First-principles data

Nb₈FeMn₃O₂₄ (space group No. 3) was studied in r2SCAN+U, where its ΔEf equals -2.8 eV atom⁻¹.
α-palladous chloride was studied in r2SCAN+rVV10, where its ΔEf equals -0.7 eV atom⁻¹. In the lab, PdCl2 (Pnnm) shows a formation enthalpy of -189.9 kJ/mol (298 K).
Within r2SCAN, TaLi₄NaO₅ (space group No. 12) is found to have a ΔEf of -2.4 eV atom⁻¹.
Within r2SCAN+rVV10, PbNaRbCl₆ (space group No. 149) is found to have a ΔEf of -1.5 eV atom⁻¹.
SrEuAuSb (space group F-43m) was studied in r2SCAN+rVV10, where its ΔEf equals -1.1 eV atom⁻¹.
P₁₅H (space group No. 2) was studied in r2SCAN+rVV10, where its ΔEf equals 0.0 eV atom⁻¹.
Within r2SCAN, ZnPtLa₂ (space group No. 38) is found to have a ΔEf of -0.8 eV atom⁻¹.
rutile cobaltous fluoride was studied in r2SCAN+U, where its ΔEf equals -2.4 eV atom⁻¹. Experimentally, CoF2 (P42/mnm) has a formation enthalpy of -692 kJ/mol (single crystal, 298 K).
Within r2SCAN+rVV10, InFrTe (space group No. 63) is found to have a ΔEf of -0.8 eV atom⁻¹.
Within r2SCAN, In₅RhTi (space group No. 123) is found to have a ΔEf of -0.3 eV atom⁻¹.
WK₃OS₃Cl (space group No. 29) was studied in r2SCAN+rVV10, where its ΔEf equals -1.7 eV atom⁻¹.
Within r2SCAN, Np₂Ce₂N₇ (space group No. 227) is found to have a ΔEf of -1.4 eV atom⁻¹.
Within r2SCAN, GaRh₄Y₂Si₃ (space group No. 115) is found to have a ΔEf of -1.1 eV atom⁻¹.
Within r2SCAN, PuLaNa₂O₆ (space group No. 14) is found to have a ΔEf of -2.6 eV atom⁻¹.
Zn₉Au₂Sr₃ (space group No. 71) was studied in r2SCAN, where its ΔEf equals -0.3 eV atom⁻¹.
Cs₂CuBr₄ (dicesium tetrabromocuprate) (space group No. 123) was studied in r2SCAN+rVV10, where its ΔEf equals -1.3 eV atom⁻¹.
Au₅Sc₄La (space group No. 123) was studied in r2SCAN, where its ΔEf equals -0.8 eV atom⁻¹.
Cu₂AsTeSe₂ (space group No. 36) was studied in r2SCAN, where its ΔEf equals -0.1 eV atom⁻¹.
Ga₂LiKH₈ (space group No. 148) was studied in r2SCAN, where its ΔEf equals -0.2 eV atom⁻¹.
CsNaSnBr4 (space group P21/m) was studied in r2SCAN+rVV10, where its ΔEf equals -1.4 eV atom⁻¹.
Pd5GaAs (space group P4/mmm) was studied in r2SCAN, where its ΔEf equals -0.5 eV atom⁻¹.
Within r2SCAN+rVV10, In₃Sc₂TmSe₆ (space group No. 12) is found to have a ΔEf of -1.4 eV atom⁻¹.
IrNi₃Zr₂Si₄ (space group No. 115) was studied in r2SCAN, where its ΔEf equals -0.9 eV atom⁻¹.
Within r2SCAN+U+rVV10, InCrI6 (space group C2) is found to have a ΔEf of -0.6 eV atom⁻¹.
SrAsSe3 (space group P21/c) was studied in r2SCAN+rVV10, where its ΔEf equals -1.0 eV atom⁻¹.
Re₃TlSe₄Cl₂ (space group No. 2) was studied in r2SCAN+rVV10, where its ΔEf equals -0.7 eV atom⁻¹.
Within r2SCAN, Pd₃CoY₄ (space group No. 25) is found to have a ΔEf of -0.7 eV atom⁻¹.
RhZrAs (space group No. 216) was studied in r2SCAN, where its ΔEf equals -1.2 eV atom⁻¹.
CuRh₁₂Fe₃ (space group No. 123) was studied in r2SCAN, where its ΔEf equals -0.1 eV atom⁻¹.
Within r2SCAN, MgSc₂Ca (space group No. 99) is found to have a ΔEf of 0.1 eV atom⁻¹.
Mn₂Ca₂Ge₂N (space group No. 12) was studied in r2SCAN, where its ΔEf equals -0.7 eV atom⁻¹.
SnZn₂Rh₄Hf (space group No. 123) was studied in r2SCAN, where its ΔEf equals -0.7 eV atom⁻¹.